Simulation summary

According to rSCAN, RuB2-type OsB2 has a density of states within about 0.2 eV of the Fermi level of 0.184 states/eV per atom. According to PBE, cubic BaSrHfNbO6 (F-43m, no. 216) has a density of states within about 0.2 eV of the Fermi level of 0.231 states/eV per atom. According to LAK, orthorhombic YNiC2 (Amm2, no. 38) ((001) biaxial strain, ε = -2%) has a density of states within about 0.2 eV of the Fermi level of 0.301 states/eV per atom, a mean Fermi velocity of 3.720 10⁵ m/s, an energy relative to the unstrained cell of 9.543 meV/atom and a mean in-plane stress, positive in tension of -6.201 GPa. At the PBE level, CeAu4Si2 (Cmmm) (+1.5% biaxial strain in the (100) plane) (remark: doubtful) shows a density of states within about 0.2 eV of the Fermi level of 1.270 states/eV per atom and a spin polarisation near the Fermi level of 68.47 %. At the PBE level, rock-salt ZrN (Fm-3m) shows a density of states within about 0.2 eV of the Fermi level of 0.341 states/eV per atom and a mean Fermi velocity of 9.992 10⁵ m/s. According to PBE, ZrTiGe2 (P-6m2) has a density of states within about 0.2 eV of the Fermi level of 0.230 states/eV per atom and a mean Fermi velocity of 3.705 10⁵ m/s. According to PW91+SOC, tetragonal FeRu (P4/mmm, no. 123) (+0.5% [100] uniaxial strain) (remark: doubtful) has a density of states within about 0.2 eV of the Fermi level of 1.337 states/eV per atom and a mean Fermi velocity of 4.437 10⁵ m/s. At the AM05 level, trigonal Si3CSn2 (P3m1, no. 156) ((0001) biaxial strain, ε = +4.5%) shows a density of states within about 0.2 eV of the Fermi level of 0.091 states/eV per atom. At the rVV10 level, rhombohedral SnCdTiTe4 (R3m, no. 160) shows a density of states within about 0.2 eV of the Fermi level of 0.503 states/eV per atom, a spin polarisation near the Fermi level of 58.36 % and a largest spin moment on one atom of 0.413 μB. At the PW91 level, rhombohedral RuIrSi4 (R-3m, no. 166) ((0001) biaxial strain, ε = +0.5%) shows a density of states within about 0.2 eV of the Fermi level of 0.540 states/eV per atom. According to LDA, cubic CoMo (Pm-3m, no. 221) has a density of states within about 0.2 eV of the Fermi level of 1.976 states/eV per atom, a mean Fermi velocity of 2.750 10⁵ m/s, a spin polarisation near the Fermi level of -34.67 % and a largest spin moment on one atom of 1.028 μB. At the PBE level, Nb2Ta3Ru3 (R-3m) (at 6 GPa) shows a density of states within about 0.2 eV of the Fermi level of 0.977 states/eV per atom. According to LDA, rhombohedral Bi2RuFeO6 (R3, no. 146) (remark: not the ground state) has a density of states within about 0.2 eV of the Fermi level of 0.699 states/eV per atom, a spin polarisation near the Fermi level of 28.43 % and a largest spin moment on one atom of 3.645 μB. At the LDA level, trigonal VSnS2Se2 (P3m1, no. 156) ((0001) biaxial strain, ε = +1.5%) shows a density of states within about 0.2 eV of the Fermi level of 0.334 states/eV per atom, a spin polarisation near the Fermi level of 77.88 % and a largest spin moment on one atom of 1.174 μB. At the PBE level, monoclinic TaPtSe4 (P2/m, no. 10) shows a density of states within about 0.2 eV of the Fermi level of 0.550 states/eV per atom. According to PBE, hexagonal TiMoSe4 (P-6m2, no. 187) (+2% [0001] uniaxial strain) (remark: doubtful) has a density of states within about 0.2 eV of the Fermi level of 0.205 states/eV per atom. At the PBEsol level, rhombohedral Bi (under uniaxial strain of +3% in the [1-100] direction, other dimensions fixed) (remark: doubtful) shows a density of states within about 0.2 eV of the Fermi level of 0.085 states/eV per atom. According to PBEsol, MoFe (Cmme) (+1% uniaxial strain along [100]) has a density of states within about 0.2 eV of the Fermi level of 0.761 states/eV per atom, a spin polarisation near the Fermi level of -1.90 %, a largest spin moment on one atom of 2.213 μB, an energy relative to the unstrained cell of 0.864 meV/atom and a uniaxial stress, positive in tension of 2.191 GPa. At the LDA level, cubic TiNbCu4 (F-43m, no. 216) shows a density of states within about 0.2 eV of the Fermi level of 1.317 states/eV per atom, a spin polarisation near the Fermi level of 13.35 % and a largest spin moment on one atom of 0.855 μB. According to PBEsol, LaRu3Pb2 (P6/mmm) has a density of states within about 0.2 eV of the Fermi level of 1.134 states/eV per atom, a spin polarisation near the Fermi level of -13.49 % and a largest spin moment on one atom of 0.214 μB. At the r²SCAN level, TaCrN2 (P-6m2) (at 6 GPa) shows a density of states within about 0.2 eV of the Fermi level of 0.550 states/eV per atom, a mean Fermi velocity of 1.888 10⁵ m/s, a spin polarisation near the Fermi level of 85.74 % and a largest spin moment on one atom of 1.079 μB. According to PW91, CuSnO2 (P4mm) (-3% uniaxial strain along [100]) has a density of states within about 0.2 eV of the Fermi level of 0.398 states/eV per atom and a mean Fermi velocity of 3.566 10⁵ m/s. At the LDA level, BaPd2Bi2 (P4/mmm) shows a density of states within about 0.2 eV of the Fermi level of 0.527 states/eV per atom. According to PBE, hexagonal WP (P-6m2, no. 187) has a density of states within about 0.2 eV of the Fermi level of 0.398 states/eV per atom and a mean Fermi velocity of 6.596 10⁵ m/s. According to r2SCAN+rVV10, tetragonal CuGeO2 (P4/nmm, no. 129) has a density of states within about 0.2 eV of the Fermi level of 0.257 states/eV per atom. According to PBEsol, orthorhombic TaWTi2Si4 (Pmm2, no. 25) ((100) biaxial strain, ε = -2%) has a density of states within about 0.2 eV of the Fermi level of 0.475 states/eV per atom, an energy relative to the unstrained cell of 9.061 meV/atom and a mean in-plane stress, positive in tension of -4.083 GPa. At the PBE level, orthorhombic BiSbSeTe2 (Imm2, no. 44) shows a density of states within about 0.2 eV of the Fermi level of 0.647 states/eV per atom. At the r2SCAN+rVV10 level, trigonal Ta2N (P-3m1, no. 164) shows a density of states within about 0.2 eV of the Fermi level of 0.365 states/eV per atom and a mean Fermi velocity of 6.802 10⁵ m/s. At the PBE level, Ni2GeSi (Pmc21) shows a density of states within about 0.2 eV of the Fermi level of 0.306 states/eV per atom. According to r²SCAN, monoclinic MoCrSi2 (P2_1, no. 4) has a density of states within about 0.2 eV of the Fermi level of 0.810 states/eV per atom. According to LDA, Li2Be2CTe (P4mm) has a density of states within about 0.2 eV of the Fermi level of 0.166 states/eV per atom. According to PBEsol, orthorhombic Ge3Si2C (Imm2, no. 44) (pressure: 15 GPa) has a density of states within about 0.2 eV of the Fermi level of 0.120 states/eV per atom.